Compound & Space group & Case & Method & Remark & Result \\
\hline
HgZn₂Ge₃I₁₂ & P1 & - & r²SCAN & - & crystallographic density Dx 4.82 g/cm³; cohesive energy per atom 2.09 eV atom⁻¹ \\
1T-MoS₂ & P3̄m1 & (202̄1) surface & r2SCAN+D4 & perhaps lowered by a distortion & specific surface energy 0.32 J/m^2 \\
CaLa₂Ga & P4/mmm & (001) surface & r²SCAN & - & specific surface energy 0.70 J/m^2 \\
Ba₂La₂FeCrTi₂O₁₂ & Pm & - & r²SCAN & the magnetic order is undecided & net magnetization 0.10 μ_B/atom \\
PbMg₄Zn₁₄Sn₃Te₂O₃₂ & C2 & Li incorporated on the Zn sublattice (Li_Zn) & the study of a defect (r2SCAN, against HSE06's band edges, with one trapped carrier's self-interaction removed) & - & dopant formation energy at mid-gap 0.61 eV \\
Hg₄Zn₃BeSe₈ & P1 & - & G0W0@r2SCAN (with r2SCAN's spin-orbit coupling added) & - & calculated spin-orbit-corrected G0W0 minimum direct gap 1.30 eV; lowest direct bandgap relative to the fundamental bandgap (one-shot GW with spin-orbit interaction) 0.00 eV \\
Sr₂YTaO₆ & P2₁/c & (112̄) surface & r²SCAN & - & specific surface energy 1.28 J/m^2 \\
SrLu₂Ga₂OS₆ & P312 & - & r2SCAN+U ΔSCF, scaled to measurement & in a strongly distorted host & est. first 4f-to-5d transition energy of Ce(III) in absorption 2.37 eV \\
pyrite-type SnO2 & Pa-3 & - & the study of doping limits (r2SCAN, against HSE06's band edges) & - & lowest Fermi level attainable by p-type doping, referenced to the VBM 1.31 eV; n-type Fermi-level pinning position below the conduction band edge -2.32 eV \\
B11 TiAg & P4/nmm & - & r²SCAN & - & B0 115 GPa \\
Er₄Co₂NiSi₃I & P6̄m2 & - & r²SCAN & - & crystallographic density Dx 8.02 g/cm³; decomposition energy (negative if stable) 43 meV per atom; total DOS at the Fermi energy 0.41 per eV per atom \\
Ba3SiO5 & I4/mcm & - & r²SCAN & - & r2SCAN high-frequency relative permittivity 3.55 \\
Nd₂MgNiO₆ & P2₁/c & - & r²SCAN & - & formation energy -2.78 eV atom⁻¹ \\
Ti₅Re₄ & P3̄m1 & - & r²SCAN & - & B0 200 GPa \\
Li2TiN2 & P-3m1 & - & r²SCAN & - & crystallographic density Dx 3.41 g/cm³; decomposition energy (negative if stable) 23 meV per atom; cohesive energy per atom 4.71 eV atom⁻¹ \\
RuSO₄ & Cmcm & (121) surface & r²SCAN & - & specific surface energy 0.50 J/m^2 \\
LaYI₂Cl₄ & C2 & (001) surface & r²SCAN & - & specific surface energy 0.02 J/m^2 \\
ScZr₄Ge₃ & I4/mcm & - & r²SCAN & - & B0 120 GPa \\
Rb₂LiAlAs₂ & Pmma & - & HSE06+D3 & - & net magnetization 0.00 μ_B/atom \\
LaZn₃As₃ & C2/m & - & PBEsol & - & crystallographic density Dx 6.14 g/cm³; decomposition energy (negative if stable) 37 meV per atom; total DOS at the Fermi energy 0.20 per eV per atom \\
Rb₂Ca₃Si₄Te₄O₂₄ & R3̄ & - & r2SCAN+rVV10 & - & formation energy -2.25 eV atom⁻¹ \\
Nb₄C₃Sb₂ & R3̄m & - & r2SCAN+rVV10 & - & crystallographic density Dx 7.52 g/cm³; cohesive energy per atom 6.72 eV atom⁻¹; total DOS at the Fermi energy 0.384 per eV per atom \\
Pd₁₁AgSn₂Te₄ & P4mm & - & r²SCAN & - & G 23 GPa; Young's modulus of elasticity 63 GPa \\
OsGa₂ & I4/mmm & - & r²SCAN & - & crystallographic density Dx 12.97 g/cm³; cohesive energy per atom 4.77 eV atom⁻¹; total DOS at the Fermi energy 0.014 per eV per atom \\